Simulation summary

We ran DFT-LDA on trigonal CaZn₂O₃ (P3m1, #156) and found that its m_h* (harmonic average over directions) is 1.065 m_e.